{"compound": "aluminum substituted for hafnium and complexed with one oxygen vacancy at the head-to-tail 90° (011) domain boundary in orthorhombic HfO2 (space group Pca21)", "system": "a twin that exchanges b and c, by the operation (a,c,b), charge +1, defect at (0, 0, 0) and (0.25, -0.25, -0.25) of the non-polar parent's cell, 3-fold O site, one defect per 74 Å² of wall, wall moving with oxygen staying in its cation tetrahedron", "method": "HSE06 on r2SCAN+rVV10 geometries", "remark": "not checked against measurements", "pristine-wall migration barrier for the same area of wall [eV]": 0.060}
{"compound": "polar orthorhombic Pca2₁ Hf0.5Zr0.5O2 with La on an Hf site paired with a vacant O site at the 180° domain wall on (010)", "system": "tetragonal pattern: kept, polar layers: in register, cation order: alternating planes along c, defect charge: +1, positions in nonpolar parent cell: (0, 0, 0) and (-0.25, -0.25, 0.25), O site coordination: 3, wall area per defect: 53 Å², wall motion path: O stays in its cation tetrahedron", "method": "LDA on r2SCAN+rVV10 geometries", "remark": "not checked against measurements", "pristine-wall migration barrier for the same area of wall [eV]": 0.080}